Computed values

* tetragonal NiZrGe [P4/nmm]: rMS-RPBEl density of states within about 0.4 eV of the Fermi level 0.590 states/eV per atom
* Ca2Ag3Ga4Al [P-4m2], neutral Ca vacancy, 30-atom cell: HSE06 density of states within about 0.4 eV of the Fermi level 0.390 states/eV per atom